Computed values

Q: What does DFT-LDA give for a neutral Sn vacancy defect (Vac$_{\mathrm{Sn}}$) in monoclinic MnSnSe$_4$ (C2/m) (36-atom simulation cell)?
A: The density of states within about 0.4 eV of the Fermi level is 0.533 states/eV per atom, the spin polarisation near the Fermi level is 1.49 %, the net spin moment of the cell is 15.35 μB and the largest spin moment on one atom is 2.911 μB.

Task: estimate the HSE06 hybrid DFT result for 9R-barium ruthenium trioxide (R$\bar{3}$m).
Answer: density of states within about 0.4 eV of the Fermi level 0.355 states/eV per atom